Simulation summary

Task: estimate the hybrid DFT (HSE06) result for a Si vacancy with added H near the interface of HfO2 on Si(001) (3.1 Å into the Si from interface 1, the upper (001) face of Si against HfO2) (remark: one site in one model; includes a wider rearrangement of the stack; its rebonding leaves an atom further out short of a bond; the passivant doesn't stay bonded at the defect; its depth differs with its charge; not checked against measurements).
Answer: energy released on trapping interstitial hydrogen from 7.9 Å inside the silicon (positive if bound, Fermi energy at the silicon valence band top) 1.92 eV and binding energy E_b vs. H_i located 7.9 Å into the Si (E_F at mid-gap of Si, positive = bound) 1.92 eV